## gaseous SiCl3(NH3), name: amminetrichlorosilicon
G0W0@ωB97X-D3(BJ)//ωB97X-D3(BJ) results
remark: not checked against measurements
BE of occupied level 13 (levels counted from the highest, degeneracies grouped): 14.4 eV
BE of occupied level 14 (levels counted from the highest, degeneracies grouped): 16.8 eV
BE of occupied level 15 (levels counted from the highest, degeneracies grouped): 17.2 eV
BE of occupied level 16 (levels counted from the highest, degeneracies grouped): 18.1 eV
BE of occupied level 17 (levels counted from the highest, degeneracies grouped): 24.7 eV
BE of occupied level 18 (levels counted from the highest, degeneracies grouped): 25.7 eV

## tungsten [Im3̄m, cubic], periodically ordered alloy containing 1 Li_W per 16 W lattice sites, W₁₅Li (Pm-3m), neutral cell
DFT (PBEsol) results
mean lattice parameter ⟨a⟩ (host-cell basis): 3.140 Å

## molybdenum mononitride [Pnma, orthorhombic], Ar bound to the Mo vacancy, argon with 6 N and 8 Mo in its coordination shell
DFT (r2SCAN) results
shortest Ar-N interatomic distance: 2.42 Å
shortest Ar-Mo interatomic distance: 2.74 Å
d(Ar–V_Mo) with the vacancy at the nearest ideal Mo site: 0.15 Å

## gas-phase dissociative ionization e⁻ + SnMe3(NMe2) → SnMe2(NMe2) + CH3⁺ + 2 e⁻
CCSD(T)//ωB97X-D3(BJ) results
remark: not checked against measurements
thermodynamic threshold energy at 0 K: 12.65 eV

## wurtzite GaN [P63mc], P on N's site next to a vacancy of Ga, net spin 1 μB at charge -2 and 0 μB at charge -3
hybrid DFT (HSE06) results
remark: the same atoms are lower as another defect; such energies were too low in their lab check
optical ionization energy (vertical) for electron detrapping from charge -3: 0.81 eV
E_em^vert (h⁺ capture, initial q = -3): 2.40 eV

## clean GaN(10-10), neutral Sb atom on N's site, 1.32 nm² cell
HSE06-D3(BJ)//r2SCAN+rVV10 results
remark: r2SCAN+rVV10 missed its lab check
surface segregation energy from the 6th atomic layer, negative if favorable: -5.22 eV
segregation energy from layer 6 to layer 4, negative if favorable: -0.18 eV

## hydroxylated α-Al₂O₃(0001) with a bridging OH density of 15.3 nm⁻², band of the O-H stretch of weakly hydrogen-bonded OH bonded to two Al (the lower in wavenumber of 2 such; 2 modes per cell) at the reacting site after the step Ru(chd)(CO)3 → Ru(chd)(CO)2* + CO (chd = 1,3-cyclohexadiene), 1.4 nm² supercell
r2SCAN+rVV10 results
remark: such values missed their lab check in r2SCAN+rVV10; the product may have lower forms; rough for a hydrogen-bonded group
Morse-estimated fundamental ν_01: 3555 cm^-1

## TiI₄(ads) on Al₃Ti(110) with Al termination and a precoverage of 17.1 Al/nm², 1.4 nm² surface supercell
r2SCAN+rVV10//rev-vdW-DF2 results
remark: the same calculation in rev-vdW-DF2 missed its lab check on clean surfaces; an adsorbed state may be short-lived; it may split as it lands
chemisorption or physisorption energy (negative if bound): -1.88 eV

## dissociation of adsorbed SiFI₂ into adsorbed SiI₂ and F on the Co/Si-terminated CoSi₂(110) surface
RPBE//rev-vdW-DF2 results
remark: not checked against measurements; an adsorbate has partly split
reaction energy with each species adsorbed separately: 0.27 eV

## Mo(110), with half a layer of O in threefold hollows (2×1), then modified (added F: 7.2 per nm²), recoil ejection of MoO from the surface, kick along the outward normal to the group MoO as a whole with ligands that it shared with its neighbours, which has 10 Mo-Mo, 1 Mo-F, 1 Mo-O and 2 O-Mo bonds to the surface and whose Mo lies 1.42 Å below the highest atom, 1.12 nm² cell at 0 K
r2SCAN+rVV10 on r2SCAN geometries results
remark: the same calculation in r2SCAN missed its lab check on differences between elements' cohesive energies
unrelaxed removal energy of neutral MoO (all atoms fixed): 11.29 eV

## CH₂CH₂CH₂CH₂CH₂ ring adsorbed on Al/Ru-terminated RuAl(110)
detailed balance with unit sticking on optB88-vdW//rev-vdW-DF2 results
remark: the same calculation in rev-vdW-DF2 missed its lab check on binding energies
log10(k_des/s⁻¹) at 200 °C: 8.2
log10(k_des/s⁻¹) at 300 °C: 9.7
log10(k_des/s⁻¹) at 400 °C: 10.6

## GaAs(110) slab, initially bare, with Cl surface coverage of 8.9 atoms per square nanometre, removal of one surface atom as GaCl3(g), surface unit cell of 1.35 nm²
r2SCAN+rVV10 results
remark: not checked against measurements; a rebuilt layer, which a real surface needn't reach; an upper bound
ΔE_rem (minimum over sites found, any ligands supplied by the surface): 0.75 eV

## fluorinated β-Ga₂O₃ (010) surface with an F coverage of 11.6 nm⁻², ligand transfer F* + B(NMe2)3 → NMe2* + BF(NMe2)2, which hands NMe2 to a top Ga atom (originally bonded to 3 F and 2 O), surface unit cell of 1.37 nm²
rev-vdW-DF2//r2SCAN+rVV10 results
remark: r2SCAN+rVV10 missed its lab check on barriers; a lower path may exist; the surface is metastable, as it has a lower form
ΔE‡ relative to the adsorbed state: 0.86 eV
apparent activation barrier relative to the separated reactants: -0.19 eV
backward barrier from the adsorbed product state: 1.43 eV

## gaseous TeCl4, name: tellurium tetrachloride
binary-encounter-Bethe (BEB) theory on G0W0 levels//ωB97X-D3(BJ) results
remark: not checked against measurements
electron energy at which the ionization cross section peaks: 66 eV

## monoclinic HfO2 [P21/c], N on O's site next to Nb on Hf's site, in its lowest form at each charge
hybrid DFT (HSE06) results
remark: not checked against measurements
relaxation volume of the defect with charge 0: -2.4 Å³
biaxial strain coefficient of the formation energy, (001) plane, tensile strain positive, charge state q = 0: 65 meV/%
slope of defect formation energy vs. axial tensile strain, uniaxial stress in the [100] direction, q = 0: 18 meV/%

## ZnO [P63mc], wurtzite structure, in biaxial tension in (11-20), equal strains in the plane, free along its normal
DFT (r2SCAN) results
strain energy at 15% biaxial strain: 333.8 meV/atom
strain energy at 16% biaxial strain: 362.7 meV/atom

## gaseous MoCp(CO)(NO), name: carbonyl(cyclopentadienyl)(nitrosyl)molybdenum
G0W0@ωB97X-D3(BJ)//ωB97X-D3(BJ) results
remark: not checked against measurements
BE of occupied level 13 (levels counted from the highest, degeneracies grouped): 18.1 eV
BE of occupied level 14 (levels counted from the highest, degeneracies grouped): 18.5 eV
BE of occupied level 15 (levels counted from the highest, degeneracies grouped): 20.7 eV
BE of occupied level 16 (levels counted from the highest, degeneracies grouped): 23.1 eV
BE of occupied level 17 (levels counted from the highest, degeneracies grouped): 27.4 eV
BE of occupied level 18 (levels counted from the highest, degeneracies grouped): 33.6 eV

## a Ga vacancy near the interface of Al2O3 on Ga-terminated GaAs(001), 0.8 Å into the GaAs from interface 1, the upper cation-terminated (001) face of GaAs against Al2O3, at a site bonded to 2 As + 2 O
hybrid DFT (HSE06) results
remark: one site in one model
total spin magnetic moment (q = -1): 0.00 μ_B
d_min(O-As) across the vacancy, q = -1: 1.80 Å

## gaseous Hf(EtCp), name: (ethylcyclopentadienyl)hafnium
G0W0@ωB97X-D3(BJ)//ωB97X-D3(BJ) results
remark: not checked against measurements
BE of occupied level 19 (levels counted from the highest, degeneracies grouped): 27.2 eV

## adsorbed chlorine atom on freestanding single-layer WS₂ (2H phase) under a biaxial tensile strain of 4%
hybrid DFT (HSE06) results
remark: such values missed their lab check
trap level E_t − E_v (0/1-): 1.09 eV
trap depth E_c − E_t (0/1-): 0.29 eV
ε(0/-1) − E_vac: -4.79 eV

## one Br atom on suspended 1H-MoS₂ monolayer with a closest-spaced top–bottom pair of S vacancies
transition-state theory on rev-vdW-DF2 on r2SCAN+rVV10 geometries results
remark: not checked against measurements; bonds of the sheet break open; new bonds form within the sheet; the atom probably desorbs more easily than it passes; rough, by a factor of ten or more; no tunnelling
log10 of the rate constant in s⁻¹ for crossing the barrier through the sheet from the landing site at 25 °C: -53.2
log10 of the rate constant in s⁻¹ for crossing the barrier through the sheet from the landing site at 400 °C: -16.6

## step SiF₃CH₃* → CH₃* + SiF₃* on the (131) surface of C54-TiSi₂ (a < b < c) with Si/Ti termination
r2SCAN+rVV10//rev-vdW-DF2 results
remark: the same calculation in rev-vdW-DF2 missed its lab check; DFT didn't follow the whole path
activation energy (E_a) relative to the adsorbed reactant state: 1.08 eV
TS energy vs. gas-phase reactant: 0.18 eV

## alpha-quartz SiO2 [P3221], Hf on Si's site next to Hf on Si's site, charge +1, spin 1/2, about C1 symmetry, nucleus: O with 1 Si at 1.61 Å and 1 Hf at 1.90 Å, 2.51 Å from the atom with the most spin
DD-PBE0 on HSE06 geometries results
isotropic ¹⁷O hyperfine constant A_iso: -8.88 MHz
anisotropic part b of the ¹⁷O hyperfine interaction (A∥ = a_iso + 2b): -7.06 MHz
nuclear quadrupole coupling constant of ¹⁷O: -2.88 MHz
integrated spin magnetization in the atom's Voronoi volume: 0.035 electrons

## Cl-terminated Ge(001)-(2×1), reaction GeH4(g) + Cl* → GeH3* + HCl(g) (exchange with a surface group; the two bonds swap partners) at a surface Ge atom, surface cell area 2.56 nm²
transition-state theory on rev-vdW-DF2//r2SCAN+rVV10 results
remark: not checked against measurements
log rate (base 10, s⁻¹ per free site) with the gas at 1 Torr as the initial state, at 300 °C: -7.4
log rate (base 10, s⁻¹ per free site) with the gas at 1 Torr as the initial state, at 400 °C: -5.8
log rate (base 10, s⁻¹ per free site) with the gas at 1 Torr as the initial state, at 500 °C: -4.6